DFT results

gaseous HfCl3(OSiH3), name: trichloro(siloxo)hafnium; ωB97M-V//ωB97X-D3(BJ); cation relaxation energy (E$_{relaxed}$ − E$_{neutral}$ geometry): -0.64 eV
Co (Fm-3m), oxygen interstitial, ferromagnetic, most stable site, O next to 6 Co; RPBE (remark: rough, from a coarse k-mesh); relaxation volume: 9.3 Å3